First-principles data

Q: What does DFT (PBEsol) give for antimony substituting for phosphorus in ordered NbAs0.75P0.25 in #8 (1 in 6)?
A: The substitution energy is 2.31 eV.

Task: estimate the rev-vdW-DF2 result for indium substituting for tin (next to 1 S and 5 Se) in a sheet of PtSn2SSe5 (25% In).
Answer: calculated widest gap near the Fermi level 0.792 eV and calculated gap between filled and empty levels 0.000 eV